The reaction N-H* + N-AlMeCl* → (N)2AlCl* + CH4 (later ligand exchange; following N-H* + AlMe2Cl → N-AlMeCl* + CH4; the grafted Al is bonded to one N and one NH2 of the surface) on NH2/H-terminated AlN(10-10), with one NH2 per surface Al and one H per surface N (surface supercell of 0.93 nm²) was studied in r2SCAN+rVV10 (remark: may be largely strain), where its d(Al-N) of the new bond, product equals 1.82 Å.